non-crystalline Ga-Zn oxide of metal composition Ga:Zn = 1:5, Zn atom (bonded to 4 O at 1.96 to 2.01 Å), defect-free, quenched sample 3 by r2SCAN with semicore states (remark: such values missed their lab check; a learned potential made the glass; the sign means little, as η is near 1) => quadrupole coupling C_Q of ⁶⁷Zn 8.4 MHz